Calculated properties

Compound & Symmetry & Case & Theory & Result \\
\hline
Ba$_2$Fe$_2$O$_5$ & No. 38 & - & r2SCAN & heat of formation -2.23 eV per atom \\
MnTcF$_6$ & No. 148 & - & r2SCAN & mean atomic volume 13.6 A^3/atom \\
Hf3Zr3Te6S4 & R-3m & no spin & r2SCAN+rVV10 & mean atomic volume 25.5 A^3/atom \\
Zr$_2$Fe$_{12}$Si$_5$ & No. 5 & - & r2SCAN & heat of formation -0.27 eV per atom \\